| crystal | symmetry | system | functional | result |
|---|---|---|---|---|
| K₄AuI₂Cl | Imma | - | r2SCAN meta-GGA | V/N 39.2 Å³/atom |
| MgAl₂Se₂S₂ | C2 | - | MS2 | electron band mass 0.32 m_e |
| W5Sn | Cmmm | - | PET-MAD-S 1.6 (machine-learned potential) | formation energy from the elements 0.35 eV/atom |
| LaHg₂Tl | Fm3̄m | - | BLYP | Fermi-surface average of v_F 5.041 10⁵ m/s |
| NbSn₂PtTe₇Se | Pm | uniaxially strained by -2.25% along [001], zero transverse strain | MS1 | computed electronic band gap 0.00 eV |
| Sr₂ScNbO₆ | I4/m | lattice fixed to that of Sr₂FeNbO₆ | r2SCAN+rVV10 | computed minimum direct energy gap 3.658 eV |
| TiRh4ZnCdAl | P4mm | - | r2SCAN meta-GGA | electronic density of states near the Fermi level (within about 0.4 eV) 0.260 states/eV per atom |
| Y₃Pd₃CdPb₂ | Amm2 | - | r2SCAN meta-GGA | theoretical density 9.216 g/cc; mean NN distance 2.896 Å; a 3.746 Å; lattice constant b 13.72 Å; lattice constant c 7.799 Å; mean Pb-site bond distance (CN = 12) 3.231 Å |
| NaBa₂O₆At | Fm3̄m | uniaxial strain ε = -2.4% along [001] | r2SCAN meta-GGA | V/N 15.1 Å³/atom |
| Ti₃Cu₂In₃ | P6̄2m | - | DFT (PBEsol) | V/N 16.9 Å³/atom |
| MgMnSn | P4/nmm | ferromagnetically ordered | DFT (PBEsol) | formation energy from the elements -0.03 eV/atom |
| ordered Ba₀.₅Sr₀.₅RhO₃ | P3m1 | biaxial ε_∥ = +3.6%, (0001) plane | rSCAN | electronic density of states near the Fermi level (within about 0.2 eV) 0.597 states/eV per atom |